Simulation summary

Q: What does r2SCAN give for NiMn(CN)$_2$ in R-3m?
A: The calculated band gap is 0.00 eV.

Q: What does r2SCAN give for CaOsSiO5 in C2/c?
A: The calculated band gap is 0.53 eV.

Task: estimate the r2SCAN result for LaYMn4 in F-43m.
Answer: calculated band gap 0.00 eV

Task: estimate the HSE06 result for Ba$_2$AgBS$_4$ in Amm2.
Answer: calculated band gap 2.86 eV

Task: estimate the HSE06 result for cubic Cs$_2$ZrI$_6$.
Answer: calculated band gap 2.61 eV

Q: What does HSE06 give for CsAsS$_2$ in P2$_1$/c?
A: The calculated band gap is 3.28 eV.

Q: What does r2SCAN give for GdTaN$_2$ in P6$_3$/mmc?
A: The calculated band gap is 0.00 eV.

Q: What does HSE06 give for ScThN$_3$ in P4/mbm?
A: The calculated band gap is 0.00 eV.

Task: estimate the r2SCAN result for KSr2BiTe4 in P4/mmm.
Answer: calculated band gap 0.00 eV

Q: What does r²SCAN+rVV10 give for Tl2PdI4Br2 in P21/c?
A: The calculated band gap is 0.07 eV.

Task: estimate the HSE06 result for Al(SeO$_3$)Br·6H$_2$O in R3c.
Answer: calculated band gap 5.75 eV

Q: What does r2SCAN give for Ni4Rh5H3 in Immm?
A: The calculated band gap is 0.00 eV.

Q: What does r²SCANh give for ordered LiBr$_{0.25}$Cl$_{0.75}$ in I-42m?
A: The calculated band gap is 6.93 eV.

Q: What does HSE06 give for Ra$_2$AcTaO$_6$ in C2/m?
A: The calculated band gap is 5.00 eV.

Q: What does DD-RSH-CAM with spin-orbit coupling give for CdAl$_3$P$_3$Se in P3m1?
A: The calculated band gap is 2.75 eV.

Task: estimate the HSE06 result for NaAgBr2 in P4/mmm.
Answer: calculated band gap 2.37 eV